Simulation summary

r2SCAN predicts that InGa2P2As (space group #119) has a cell parameter a of 4.004 Å, a unit cell dimension c of 17.09 Å, a crystallographic density D_x of 4.742 g/cm3, a mean nearest-neighbour (NN) spacing of 2.424 Å, a shortest As–X distance (X in the first shell) of 2.451 Å and a longest As–X distance (X = first-shell neighbor) of 2.451 Å.